{"compound": "a-SiO2 (4.1 OH/nm²)", "system": "bis(1-dimethylamino-2-propoxo)nickel adsorbed on a full inhibitor layer of (dimethylamino)trimethylsilane (bound by SiMe3(NMe2) + H* → SiC3H9* + C2H7N; 2.8 per nm²), less one molecule per cell,, 1.45 nm² of surface per supercell", "method": "transition-state theory on ωB97M-V//r2SCAN+rVV10", "remark": "not checked against measurements; one patch of a glass that a learned potential made; the slab has a lower form; with estimated vibrations", "molecular desorption activation energy from the local Arrhenius slope at 250 °C [eV]": 0.94, "log10 of the rate constant for non-dissociative desorption in s⁻¹ at 150 °C": 7.7, "log10 of the rate constant for non-dissociative desorption in s⁻¹ at 250 °C": 9.9, "log10 of the rate constant for non-dissociative desorption in s⁻¹ at 350 °C": 11.3}
{"compound": "surface-hydroxylated (-111)-oriented monoclinic HfO2 carrying 2.3 terminally bound and 2.3 bridged OH per nm²", "system": "(cyclopentadienyl)tris(dimethylamido)hafnium adsorbed, 1.31 nm² of surface per supercell", "method": "transition-state theory on r2SCAN+rVV10", "remark": "not checked against measurements", "molecular desorption activation energy from the local Arrhenius slope at 250 °C [eV]": 1.32, "log10 of the pre-exponential factor for molecular desorption in s⁻¹ at 250 °C": 22.0, "log10 of the rate constant for non-dissociative desorption in s⁻¹ at 150 °C": 6.2, "log10 of the rate constant for non-dissociative desorption in s⁻¹ at 250 °C": 9.3, "log10 of the rate constant for non-dissociative desorption in s⁻¹ at 350 °C": 11.3, "log10 of the rate constant for non-dissociative desorption in s⁻¹ at 450 °C": 12.8}
{"compound": "bare Ru(0001) slab", "system": "tricarbonyl(trimethylenemethane)ruthenium adsorbed on a full inhibitor layer of benzenethiol (bound by PhSH → C6H5S* + ½ H2; 1.9 per nm²), 1.57 nm² of surface per supercell", "method": "transition-state theory on r2SCAN+rVV10", "remark": "not checked against measurements; with estimated vibrations", "molecular desorption activation energy from the local Arrhenius slope at 250 °C [eV]": 0.52, "log10 of the pre-exponential factor for molecular desorption in s⁻¹ at 250 °C": 17.6, "log10 of the rate constant for non-dissociative desorption in s⁻¹ at 150 °C": 11.3, "log10 of the rate constant for non-dissociative desorption in s⁻¹ at 250 °C": 12.5}
{"compound": "bare Cu(111)", "system": "(cyclopentadienyl)trimethoxohafnium adsorbed on a full inhibitor layer of acetic acid (bound by AcOH → C2H3O2* + ½ H2; 6.7 per nm²), less one molecule per cell,, 1.48 nm² cell", "method": "transition-state theory on optB88-vdW//r2SCAN+rVV10", "remark": "not checked against measurements; with estimated vibrations", "molecular desorption activation energy from the local Arrhenius slope at 250 °C [eV]": 0.83, "log10 of the rate constant for non-dissociative desorption in s⁻¹ at 150 °C": 8.5, "log10 of the rate constant for non-dissociative desorption in s⁻¹ at 250 °C": 10.4, "log10 of the rate constant for non-dissociative desorption in s⁻¹ at 350 °C": 11.6}